Calculated properties

Q: What does r²SCAN give for tetragonal Mg5IrAg (P4/mmm)?
A: The mean Bader charge (Mg) is 1.46 e, the mean Bader charge (Ir) is -4.77 e and the mean Bader charge (Ag) is -2.54 e.

Q: What does r²SCAN+rVV10 give for SbH4PO4F6 (C2/c)?
A: The mean Bader charge (Sb) is 3.41 e, the mean Bader charge (H) is 0.68 e, the mean Bader charge (P) is 3.90 e, the mean Bader charge (O) is -1.43 e and the mean Bader charge (F) is -0.72 e.